Simulation summary

The reaction Ge2H6(g) → GeH3* + GeH3* (dissociative adsorption) at the two atoms of one dimer (bare Si and bare Si) on otherwise H-terminated Si0.25Ge0.75(001)-(2×1), coherently strained to Si (−3.0% strain) (2.36 nm² cell) was studied in r2SCAN+rVV10 (remark: this method missed its lab check on barriers; a lower path may exist; one random arrangement of the alloy), where its Ea (relative to the adsorbed state) equals 0.62 eV, its ΔETS with reactants at infinite separation as reference equals 0.08 eV, its reverse barrier equals 2.71 eV and its ΔE‡_overall, largest rise from any state to a subsequent one equals 0.62 eV.
Within rev-vdW-DF2//r2SCAN+rVV10, the reaction Ga(C2H5)2* → GaC2H5* + H* + C2H4(g) (β-hydride elimination; the group's β H atom goes to a surface Ge atom that is three or more bonds from its site) at the two atoms of one dimer (Ge-Ga(C2H5)2 and Ge-H) on Ge-capped Si(001)-(2×1) surface, otherwise clean (2.36 nm² cell) (remark: not checked against measurements; the surface rearranged as it relaxed) is found to have an activation energy of 0.84 eV and a transition-state energy relative to the adsorbed products of 0.60 eV.
Within RPBE//r2SCAN+rVV10, the reaction N-SiH2Cl* + H → N-SiH2* + HCl (ligand's removal by a hydrogen atom; following N-H* + SiH2Cl2 → N-SiH2Cl* + HCl; the grafted Si is bonded to one NH of the surface) on β-Si3N4(0001) with 6.0 NH2 and 6.0 NH per nm² (1.50 nm² cell) (remark: not checked against measurements; a lower path may exist) is found to have an Ea (relative to the adsorbed state) of 0.41 eV, a ΔETS with reactants at infinite separation as reference of 0.51 eV, a barrier for the back reaction of the adsorbed products of 0.40 eV and an overall reaction barrier, maximum energy rise from any state to a subsequent state, including product desorption of 0.51 eV.
Within HSE06-D3(BJ)//r2SCAN+rVV10, the reaction O-H* + O-GaEt2* → (O)2GaEt* + C2H6 (later ligand exchange; following O-H* + GaEt3 → O-GaEt2* + C2H6; the grafted Ga is bonded to two O of the surface) on OH-terminated amorphous InGaZnO4 (6.9 OH/nm²) (1.16 nm² cell) (remark: r2SCAN+rVV10 missed its lab check on barriers; a higher saddle may lie on the way; a lower path may exist; one patch of a glass that a learned potential made) is found to have an activation barrier of 1.66 eV and a barrier for the back reaction of the adsorbed products of 0.76 eV.
Within rev-vdW-DF2//r2SCAN+rVV10, the ligand transfer O* + TaF5 → O-TaF4* + F*, which hands F to a top Zn atom (originally bonded to 3 O) on clean (10-10) facet of wurtzite-structure ZnO (1.34 nm² cell) (remark: not checked against measurements; a higher saddle may lie on the way; the saddle may be that of another motion) is found to have an activation energy Ea, referenced to the adsorbed state of 0.87 eV, a saddle-point energy relative to the separated reactants of -1.58 eV and a reverse barrier of 0.01 eV.
The reaction Me* + H* → CH4 (ligand's removal by adsorbed hydrogen; following CH4 → Me* + H*) on bare Pt(111) (1.07 nm² cell) was studied in rev-vdW-DF2//r2SCAN+rVV10 (remark: not checked against measurements; its electronic state is in doubt), where its activation barrier equals 0.78 eV and its barrier for the back reaction of the adsorbed products equals 0.70 eV.
Within HSE06-D3(BJ)//r2SCAN+rVV10, the reaction H2(g) + C2H5* → H* + C2H6(g) (exchange with a surface group; the molecule's H atom bonds to the surface group's C atom, and the rest of the molecule stays on the surface) at a surface Ga atom on otherwise bare GaN(11-20) (a neighbouring N bears H, 1.14 nm² cell) (remark: not checked against measurements) is found to have an Ea (relative to the adsorbed state) of 1.11 eV, a ΔETS with reactants at infinite separation as reference of 0.90 eV, a barrier for the back reaction of the adsorbed products of 1.04 eV and an overall reaction barrier, maximum energy rise from any state to a subsequent state, including product desorption of 1.11 eV.
The reaction Et* → CH2=CH2* + H* (ligand's decomposition on a metal; following C2H6 → Et* + H) on bare W(110) surface (1.13 nm² cell) was studied in r2SCAN+rVV10, where its activation barrier equals 0.26 eV and its reverse barrier equals 0.73 eV.
Within rev-vdW-DF2//r2SCAN+rVV10, the reaction N2H4 → NHNH2* + H* (dissociative adsorption) on bare TiN(100) facet (1.16 nm² cell) (remark: r2SCAN+rVV10 missed its lab check on barriers; its electronic state is in doubt) is found to have an Ea (relative to the adsorbed state) of 0.73 eV, a ΔETS with reactants at infinite separation as reference of -0.37 eV and a reverse barrier of 0.02 eV.
Within rev-vdW-DF2//r2SCAN+rVV10, the etch step (*Ge)2(*GeI)GeI + I2(g) → (*Ge)(*GeI)GeI2 + *GeI (I2 breaking the Ge-Ge back bond) on Ge(100)-(2×1), with one I on each dimer atom (1.28 nm² cell) (remark: r2SCAN+rVV10 missed its lab check on barriers; a barrierless path may exist; a higher saddle may lie on the way; a lower path may exist; the saddle may be that of another motion) is found to have a forward barrier from the adsorbed state of 1.61 eV, a saddle-point energy relative to the separated-reactant asymptote of 1.24 eV, a reverse barrier of 0.28 eV and an effective activation energy Ea,eff (greatest rise from any state to any later state) of 1.61 eV.
Within HSE06-D3(BJ)//r2SCAN+rVV10 with a CCSD(T) cluster correction, the etch step (*O)SiF(CH3)2 + HF(g) + H2O(g) → *OH + H2O(g) + SiF2(CH3)2(g) (HF breaking the last Si-O back bond, with H2O as the proton's relay) on α-cristobalite SiO2 cut along the (101) plane and hydroxylated to 4.9 Q³ Si–OH groups per nm² (1.63 nm² cell) (remark: r2SCAN+rVV10 missed its lab check on barriers) is found to have a forward barrier from the adsorbed state of 1.01 eV, a saddle-point energy relative to the separated-reactant asymptote of -0.19 eV, a transition-state energy relative to the adsorbed products of 0.95 eV and an effective barrier (largest energy rise from an earlier to a later state along the pathway, including desorption) of 1.27 eV.
Within ωB97M-V//r2SCAN+rVV10, the reaction O-Ti(OEt)3* + H2O → O-Ti(OH)(OEt)2* + EtOH (co-reactant's ligand exchange; following O-H* + Ti(OEt)4 → O-Ti(OEt)3* + EtOH; the grafted Ti is bonded to one O and one OH of the surface) on hydroxylated (001) surface of anatase TiO2, bearing 4.7 terminal OH groups per square nanometre (1.28 nm² cell) (remark: r2SCAN+rVV10 missed its lab check on barriers) is found to have an Ea (relative to the adsorbed state) of 0.79 eV, a ΔETS with reactants at infinite separation as reference of 0.25 eV, a barrier for the back reaction of the adsorbed products of 0.73 eV and an overall reaction barrier, maximum energy rise from any state to a subsequent state, including product desorption of 0.79 eV.
Within HSE06-D3(BJ)//r2SCAN+rVV10, the ligand transfer F* + Al(CH3)3 → CH3* + AlF(CH3)2, which hands CH3 to a top Sc atom (originally bonded to 5 F; already with 1 CH3 in place of as many F) on ScF3(100) surface at its five-coordinated site (1.62 nm² cell) (remark: r2SCAN+rVV10 missed its lab check on barriers; a higher saddle may lie on the way; a lower path may exist; the barrier may be largely the molecule's release from another site; the saddle may be that of another motion) is found to have an activation energy Ea, referenced to the adsorbed state of 1.42 eV, a saddle-point energy relative to the separated reactants of -0.36 eV, an ETS − E_products(ads) of 0.36 eV and an overall activation energy with desorption included, taken as the largest climb from any state to a later one of 3.19 eV.
Within rev-vdW-DF2//r2SCAN+rVV10, the ligand transfer F* + Ga(CH3)3 → CH3* + GaF(CH3)2, which hands CH3 to a top Zr atom (originally bonded to 6 F) on β-ZrF4 (-111) facet (1.80 nm² cell) (remark: r2SCAN+rVV10 missed its lab check on barriers; a higher saddle may lie on the way; a lower path may exist) is found to have an activation energy Ea, referenced to the adsorbed state of 0.53 eV, a saddle-point energy relative to the separated reactants of 0.06 eV and an ETS − E_products(ads) of 0.37 eV.
The reaction GaCl3(g) + NH2* → NH(GaCl2)* + HCl(g) (exchange with a surface group; the two bonds swap partners) at a surface Al atom on AlN(0001) surface with spectator H adatoms away from the reaction site (H on three top atoms in four, a neighbouring Al bears H, 1.00 nm² cell) was studied in RPBE//r2SCAN+rVV10 (remark: not checked against measurements; a higher saddle may lie on the way; a lower path may exist; no saddle was found; the surface rearranged as it relaxed), where its activation energy from the start of the reaction path equals 2.35 eV.
Within r2SCAN+rVV10, the etch step CH3F(g) → CH3 (on 1 Si) + F (on 1 Si) (CH3F breaking its C-F bond) on 2×2 Si(111) (adatoms plus rest atoms), clean (1.54 nm² cell) (remark: not checked against measurements) is found to have an activation energy Ea, referenced to the adsorbed state of 0.59 eV, a saddle-point energy relative to the separated reactants of 0.31 eV, a reverse barrier of 4.24 eV and a max_(i<j) (Ej − Ei) along the reaction path of 0.59 eV.
Within rev-vdW-DF2//r2SCAN+rVV10, the reaction As(CH3)3(g) → As(CH3)2* + CH3* (dissociative adsorption; As(CH3)2 goes to the P atom and CH3 to the In atom) at the two atoms of one dimer (bare In and bare P) on clean InP(001)-2×4 with mixed dimers (2.77 nm² cell) (remark: r2SCAN+rVV10 missed its lab check on barriers) is found to have a forward barrier from the adsorbed state of 1.82 eV, a saddle-point energy relative to the reactant asymptote of 1.06 eV and a reverse barrier of 1.81 eV.
Within r2SCAN+rVV10, the ligand transfer F* + SiHCl(CH3)2 → Cl* + SiHF(CH3)2, which hands Cl to a top Sn atom (originally bonded to 5 O and 1 F) on fluorinated rutile SnO2(110) surface with F coverage of 9.3 nm⁻² (1.29 nm² cell) (remark: this method missed its lab check on barriers; a lower path may exist; sensitive to the slab's thickness) is found to have an activation energy Ea, referenced to the adsorbed state of 1.09 eV, a saddle-point energy relative to the separated reactants of 0.60 eV, an ETS − E_products(ads) of 1.77 eV and an overall activation energy with desorption included, taken as the largest climb from any state to a later one of 1.09 eV.
The reaction BH3(g) → BH2* + H* (dissociative adsorption) at two bonded surface atoms (bare C and bare C) on (110) surface of diamond covered with hydrogen except at the reaction site (1.07 nm² cell) was studied in HSE06-D3(BJ)//r2SCAN+rVV10 (remark: r2SCAN+rVV10 missed its lab check on barriers), where its Ea (relative to the adsorbed state) equals 0.03 eV, its ΔETS with reactants at infinite separation as reference equals -1.47 eV and its reverse barrier equals 1.83 eV.
Within rev-vdW-DF2//r2SCAN+rVV10, the reaction Br* + H* → HBr(g) (recombinative desorption) at facing atoms of two dimer rows (Ge-Br and Sn-H) on H-terminated Ge(001)-(2×1) except at the reaction site (2.56 nm² cell) (remark: r2SCAN+rVV10 missed its lab check on barriers; a spin crossing wasn't calculated; a state with two lone dangling bonds may have a lower, spin-polarized form; no saddle was found) is found to have an activation barrier of 2.05 eV.
Within rev-vdW-DF2 on r2SCAN+rVV10 geometries, the reaction Y-O + H2 → Y-H + H-O of one molecule with one Y-O bond in amorphous-phase Y2O3 (at one 2.32 Å bond picked for a low transition state, with the attacked Y bonded to 6 O, and the leaving O to 3 Y at angles of 96° and 131° to the bond) (remark: barely checked against measurements; a learned potential made the glass; other bonds change too; probably about 0.2 eV too low, to judge by coupled cluster on molecules; the search is unsure in glasses with a metal; includes the molecule's move from another atom, where it may react more easily) is found to have a transition-state energy above the molecule's lowest state beside the bond of 0.11 eV.
Within r2SCAN on r2SCAN+rVV10 geometries, the reaction Si-O + H2 → Si-H + H-O of one molecule with one Si-O bond in borosilicate glass with four B to 15 Si (modelled as Si30B8O72) (at the bond with the lowest transition state found) (remark: barely checked against measurements; the glass is a bond-switching model; probably about 0.2 eV too low, to judge by coupled cluster on molecules) is found to have a transition-state energy above the molecule's lowest state beside the bond of 2.03 eV.
Within rev-vdW-DF2//r2SCAN+rVV10, the reaction WF6 → WF5* + F* (dissociative adsorption) on bare Al(111) surface (1.10 nm² cell) (remark: r2SCAN+rVV10 missed its lab check on barriers; a higher saddle may lie on the way; the saddle covers only a later part of the step) is found to have an Ea (relative to the adsorbed state) of -0.05 eV, a ΔETS with reactants at infinite separation as reference of -1.29 eV and a ΔE‡_overall, largest rise from any state to a subsequent one of 0.00 eV.
Within ωB97M-V//r2SCAN+rVV10, the reaction O-H* + GaBr3 → O-GaBr2* + HBr (first ligand exchange) on hydroxylated β-Ga2O3(010) with 5.8 terminal and 5.8 bridging OH/nm² (1.37 nm² cell) (remark: r2SCAN+rVV10 missed its lab check on barriers; a lower path may exist; the saddle may be that of another motion) is found to have an activation energy (largest minimum-to-saddle rise) of 0.88 eV, a ΔETS with reactants at infinite separation as reference of -1.05 eV and a back-reaction barrier (largest minimum-to-saddle climb) of 0.79 eV.
The ligand transfer F* + SiHCl(CH3)2 → H* + SiFCl(CH3)2, which hands H to a top In atom (originally bonded to 6 F) on InF3(01-12) surface (1.17 nm² cell) was studied in ωB97M-V//r2SCAN+rVV10 (remark: r2SCAN+rVV10 missed its lab check on barriers; other bonds change too), where its barrier height above an intermediate equals 0.41 eV, its saddle-point energy relative to the separated reactants equals -0.17 eV, its ETS − E_products(ads) equals 0.88 eV and its overall activation energy with desorption included, taken as the largest climb from any state to a later one equals 0.90 eV.
Within rev-vdW-DF2//r2SCAN+rVV10, the etch step SF6(g) → 3 F (each on 1 Ni) + SF3 (near the surface, with no covalent bond to it), where the SF3 is held as a cation (SF6 breaking its S-F bond) on pristine Ni(111) surface (0.83 nm² cell) (remark: not checked against measurements) is found to have an activation energy Ea, referenced to the adsorbed state of 0.31 eV, a saddle-point energy relative to the separated reactants of 0.14 eV, a reverse barrier of 2.03 eV and a max_(i<j) (Ej − Ei) along the reaction path of 0.31 eV.
Within r2SCAN+rVV10, the ligand transfer Cl* + Ga(CH3)3 → CH3* + GaCl(CH3)2, which hands CH3 to a top Hf atom (originally bonded to 4 O and 3 Cl) on chlorinated monoclinic HfO2(-111), with 9.2 Cl per nm² (1.31 nm² cell) (remark: this method missed its lab check on barriers; a lower path may exist; includes the strain of a crowded layer; the saddle may be that of another motion) is found to have an activation energy Ea, referenced to the adsorbed state of 1.50 eV, a saddle-point energy relative to the separated reactants of 1.00 eV and an overall activation energy with desorption included, taken as the largest climb from any state to a later one of 1.50 eV.
The etch step Br2(g) → Br (on 1 O) + Br (on 2 In) (Br2 breaking its Br-Br bond) on clean (111) face of In2O3 in the bixbyite structure (1.78 nm² cell) was studied in RPBE//r2SCAN+rVV10 (remark: not checked against measurements; a barrierless path may exist; a lower path may exist), where its forward barrier from the adsorbed state equals 0.32 eV, its saddle-point energy relative to the separated-reactant asymptote equals 0.29 eV and its reverse barrier equals 0.81 eV.
The reaction Si-N + HCl → Si-Cl + H-N of one molecule with one Si-N bond in amorphous-phase Hf2Si2O5N2 (at one 1.7 Å bond picked for a low transition state, with the attacked Si bonded to 3 O and 1 N, and the leaving N to 2 Si and 2 Hf at angles of 88°, 121° and 142° to the bond) was studied in rev-vdW-DF2 on r2SCAN+rVV10 geometries (remark: barely checked against measurements; a learned potential made the glass; probably about 0.2 eV too low, to judge by coupled cluster on molecules; the search is unsure in glasses with a metal; the highest of 2 saddles; includes the molecule's move from another atom, where it may react more easily; the attacked bond doesn't fully break), where its transition-state energy above the molecule's lowest state beside the bond equals 0.52 eV.
The reaction GaCl2* + H* → GaCl* + HCl(g) (elimination from an adsorbed fragment; the group's Cl leaves with the other site's H) at two bonded surface atoms (In-H and N-GaCl2) on otherwise bare InN(10-10) (1.61 nm² cell) was studied in r2SCAN+rVV10 (remark: not checked against measurements; the products lie above the transition state; the saddle covers only part of the step; the surface rearranged as it relaxed), where its activation barrier equals 0.27 eV and its overall reaction barrier, maximum energy rise from any state to a subsequent state, including product desorption equals 2.13 eV.
The reaction O-H* + SiH3Me → O-SiH2Me* + H2 (first ligand exchange) on hydroxylated α-phase Al2O3(0001) at 15.3 bridging OH per nm² (1.37 nm² cell) was studied in rev-vdW-DF2//r2SCAN+rVV10 (remark: r2SCAN+rVV10 missed its lab check on barriers; a higher saddle may lie on the way), where its activation energy, taken as the largest minimum-to-saddle rise equals 1.25 eV, its saddle-point energy relative to the reactant asymptote equals 0.90 eV, its reverse activation barrier, highest minimum-to-saddle-point rise equals 1.74 eV and its effective barrier with desorption included (largest climb from any state to a later one along the reaction path) equals 1.25 eV.
The reaction Si-O + NH3 → Si-NH2 + H-O of one molecule with one Si-O bond in amorphous CaMgSi2O6 (at one 1.65 Å bond picked for a low product, with the attacked Si bonded to 4 O, and the leaving O to 1 Si and 2 Mg at angles of 113° and 125° to the bond) was studied in r2SCAN+rVV10 (remark: barely checked against measurements; a learned potential made the glass; other bonds change too; probably about 0.2 eV too low, to judge by coupled cluster on molecules; the search is unsure in glasses with a metal; includes the molecule's move from another atom, where it may react more easily), where its transition-state energy above the molecule's lowest state beside the bond equals 2.27 eV.